Simulation summary

Task: estimate the r²SCAN result for an additional C atom in a-Ta4N5 (one cell, deepest site, nearby atoms: Ta (2.11, 2.18, 2.22, 2.24, 2.26 Å)) (remark: a most stable site has a host atom moved to another place, and a lower one may have been missed; a learned potential made the glass).
Answer: Bader charge of C -1.83 e, rough partial volume of C 6.3 Å³ and largest displacement of a host atom (one of N) 2.41 Å

Task: estimate the ωB97M-V//ωB97X-D3(BJ) result for the gas-phase ligand exchange Ru(C2H5)Cp(CO)2 + SiH(CH3)3 → RuHCp(CO)2 + Si(CH2CH3)(CH3)3 (remark: not checked against measurements; part of the path wasn't followed, so the barrier may be higher).
Answer: activation enthalpy at 298 K (from separated reactants, singlet path) 185.0 kJ/mol

Task: estimate the r²SCAN on HSE06 geometries result for the (Sr_Hf + Ta_Hf) complex in HfZrO4 [Pc] (polar orthorhombic phase, Hf and Zr in alternate (001) planes, charge 0, spin 1/2, about C1 symmetry, nucleus: O with 2 Hf at 2.03 to 2.14 Å and 1 Zr at 2.16 Å, 4.56 Å from the atom with the most spin) (remark: this charge is never the stable one).
Answer: quadrupole coupling eQVzz/h of ¹⁷O 1.33 MHz and net spin on the atom (in its Voronoi cell) 0.025 electrons

Q: What does r²SCAN on PBEsol geometries give for chlorine atoms randomly occupying copper lattice sites in Cu [Fm-3m] (defect-to-lattice-site ratio 5.8:100)?
A: The density of states at the Fermi level is 0.26 states/(eV atom).

Task: estimate the ωB97X-D3(BJ) result for the product complex of the gas-phase protolysis Ru(CH2CHCH2)2(cod) + HI → Ru(CH2CHCH2)(cod)I + CH3CHCH2 (singlet; cod: 1,5-cyclooctadiene).
Answer: Ru-C distance (bond that the reaction breaks) 2.39 Å, Ru-C Mayer bond order (bond that the reaction breaks) 0.86, H-I distance (bond that the reaction breaks) 2.91 Å, H-I Mayer bond order (bond that the reaction breaks) 0.00, Ru-I distance (bond that the reaction forms) 2.73 Å and Ru-I Mayer bond order (bond that the reaction forms) 0.83

Q: What does HSE06 on r²SCAN geometries give for an O atom (bonded to 2 In and 2 Zn; 3.47 Å from the defect) at an O vacancy holding two H (charge 0; as two H on metals; the missing O was bonded to 3 In; nearest metals In at 1.9 Å, In at 2.1 Å, In at 2.3 Å, In at 3.1 Å and Ga at 3.4 Å) in amorphous oxide with a metal composition of In:Ga:Zn = 2:1:1 (remark: such values missed their lab check; a learned potential made the glass)?
A: The quadrupole coupling C_Q of ¹⁷O is -1.16 MHz.

Q: What does r²SCAN give for Pt_i in Ta4N3 [I4/mmm] (ordered-vacancy NaCl-type structure)?
A: The Bader charge of Pt is -1.48 e, the magnetic moment of Pt is 0 μB, the relaxation volume is 18.2 Å³, the shortest Pt-Ta distance is 2.40 Å and the shortest Pt-N distance is 3.08 Å.

Q: What does r²SCAN give for oxygen interstitial close to the amorphous HfO2/amorphous InGaZnO4 interface (6.1 Å into the amorphous InGaZnO4 from interface 1, bonded to 1 In + 1 O + 1 Zn at charge 0, bonded to 3 Ga + 1 In at charge -2, Fermi level at the VBM of amorphous InGaZnO4, against O2 molecules) (remark: one site in one model; not checked against measurements)?
A: The formation energy (charge 0) is 1.09 eV, the formation energy (charge -1) is 2.61 eV and the formation energy (charge -2) is 2.87 eV.

Task: estimate the GGA-PBEsol result for antipolar orthorhombic (Pbca) ZrO2 with Sn on 6.25% of the cation sites (clamped to the polar phase's (111) plane at +2% biaxial strain, in its own lowest orientation, one quasi-random Zr30Sn2O64 cell) (remark: not checked against measurements).
Answer: shortest edge of the pseudocubic cell 5.075 Å, middle edge of the pseudocubic cell 5.110 Å and longest edge of the pseudocubic cell 5.294 Å

Q: What does r²SCAN+rVV10 give for the reaction O-H* + B(NMe2)3 → O-B(NMe2)2* + HNMe2 (first ligand exchange) on (101) surface of α-cristobalite SiO2 with 4.9 Q³ silanols per nm² (A_cell = 1.63 nm²)?
A: The highest occupied level of the slab (after the step, with any gaseous product gone, relative to vacuum) is -4.99 eV, the lowest unoccupied level of the slab (after the step, with any gaseous product gone, relative to vacuum) is -1.23 eV and the change in the cell's outward dipole (after the step, with any gaseous product gone, from the surface before the step) is 0.34 e Å.

Task: estimate the LC-ωPBE-D3(BJ)/SMD//B3LYP-D4 result for the aqueous cleavage of the Si-N bond of Si(OSiH3)2(NH2)-NHSiH3 (a cluster model of silicon oxynitride) by F⁻ with NH4⁺ (3 further explicit waters, etchant at 1 mol/L, its parts already together, associative path) (remark: this method missed its lab check).
Answer: Gibbs energy of the product complex relative to the separated reactants (25 °C) -21.5 kJ/mol

Q: What does RPBE//rev-vdW-DF2 give for CH3C(ads) → CH2C(ads) + H(ads) on HfN(100) with mixed Hf/N termination (remark: not checked against measurements)?
A: The reaction energy (each species adsorbed separately) is -0.23 eV.

Task: estimate the r²SCAN+rVV10 result for AlN, layered hexagonal, buckling suppressed by constraint, Si dopant on 6.25% and compensating V_cation on 2.08% of cation sites (on a wurtzite-phase (0001) template at -1% epitaxial strain, single quasirandom Al44Si3N48 supercell).
Answer: mean Bader charge of Al 2.53 e, mean Bader charge of Si 3.20 e and mean Bader charge of N -2.52 e

Q: What does rev-vdW-DF2 give for N2 adsorbed on C6H6-precovered Mo(110) with 1.7 C6H6 per nm² (slab cell with a surface area of 1.75 nm²)?
A: The net Bader charge on the adsorbate is -1.49 e, the work function change on adsorption is 0.02 eV and the highest harmonic wavenumber of the adsorbate is 1053 cm-1.

Task: estimate the BEEF-vdW on rescaled rev-vdW-DF2 geometries result for Zr in place of one Ru atom 3.0 Å below the Ru(10-10) surface (remark: the same calculation in rev-vdW-DF2 missed its lab check on pure metals).
Answer: substitution energy (Zr taken from solid Zr, Ru returned to solid Ru) -0.73 eV and segregation energy (from the like site 4.6 Å deep, negative if this site is favored) -0.25 eV

Task: estimate the r²SCAN result for the (B_Al + Ga_Al) complex in AlN (charge +1, C1 symmetry, atom: the defect's B, with 3 N as neighbours).
Answer: on-site force constant (stiffest axis, with all other atoms held) 27.4 eV/Å², on-site force constant (middle axis, with all other atoms held) 26.6 eV/Å² and on-site force constant (softest axis, with all other atoms held) 16.8 eV/Å²